According to DFT-PBEsol, CoRhTaZn [#119] has an average volume per atom of 13.4 Å3/atom.
At the DFT-PBEsol level, RuY<sub>2</sub>Zn [#123] shows an average volume per atom of 20.5 Å3/atom.
According to SevenNet-l3i5 (machine-learned potential), NiPdZr<sub>4</sub> [#123] has an average volume per atom of 19.4 Å3/atom.
At the DFT (LDA) level, Al<sub>2</sub>GaInN<sub>4</sub> [#111] (at 5 GPa) shows an average volume per atom of 11.2 Å3/atom.
According to AM05, AsIn<sub>3</sub>S<sub>3</sub> [#8] (+3% uniaxial strain along [001]) has an average volume per atom of 29.1 Å3/atom.
According to DFT-r2SCAN, Ta2V2CN3 [Pmm2] has an average volume per atom of 9.9 Å3/atom.
According to HSE06+D3, BrCl<sub>2</sub>HfI [#7] has an average volume per atom of 34.7 Å3/atom.
At the r²SCAN+SOC level, Sr2Rh3Zn [R-3m] shows an average volume per atom of 19.1 Å3/atom.